Simulation summary

ωB97M-V//r²SCAN+rVV10 run on MgF2(110), reaction Mg* + F* + Ga(NMe2)3(g) → Mg(NMe2)* + GaF(NMe2)2(g) at a top Mg atom (originally bonded to 5 F), 1.58 nm² cell (remark: not checked against measurements) finished: reaction energy of the ligand's uptake = 1.72 eV
r²SCAN+rVV10//rev-vdW-DF2 run on Ir(CH2CCH2)(CO)3 adsorbate on IrSi(011) with Si termination, indexed with axes b < a < c (remark: the same calculation in rev-vdW-DF2 missed its lab check) finished: formation energy (against Ir(s), CH4(g), H2O(g) and H2(g)) = 7.43 eV
r²SCAN+rVV10 run on Cu_4 on Si(100)-(2×1) fully terminated by Cl at one Cl per dimer atom, lowest form found, unreacted with the surface (remark: this method missed its lab check; an atom lies within the surface; rests on an intact structure that is metastable against reacting with the surface) finished: binding energy per atom against isolated adatoms (positive if bound) = 0.60 eV, energy to detach one atom as an isolated adatom = 0.80 eV, energy per atom relative to the bulk metal = 1.32 eV, binding energy per atom against free atoms (positive if bound) = 2.82 eV, energy to split into adsorbed clusters of 2 and 2 atoms = 1.07 eV
r²SCAN+rVV10 run on a free-standing (-101) film of 8 cation layers cut from monoclinic (P21/c) Hf0.5Zr0.5O2, Hf and Zr in alternate planes, with 5 H2O taken up on each face per 35 Å² cell (remark: not checked against measurements) finished: mean Bader charge of H2O bound to no cations (at the surface) = -0.01 e, mean bond length of H2O bound to 1 cation (at the surface) = 2.30 Å, mean Bader charge of H2O bound to 1 cation (at the surface) = -0.01 e